- NaTlCdCl6 in P-31c: r²SCAN+rVV10 density of states effective mass for electrons 0.80 m₀, N_C (300 K) 1.8e+19 cm^-3, energy difference between the first and second conduction bands 0.18 eV, hole effective mass m_p* 9.9 m₀, density of states effective mass of holes 20 m₀, 300 K effective density of valence-band states N_V 2.3e+21 cm^-3
- Ba2GeS4 in P21/m: r²SCAN+rVV10 slope of E_g versus pressure -31.6 meV/GPa, calculated ∂E_g/∂(ln V) 1.06 eV, calculated derivative of the smallest direct gap with respect to ln V 1.06 eV, B 33.4 GPa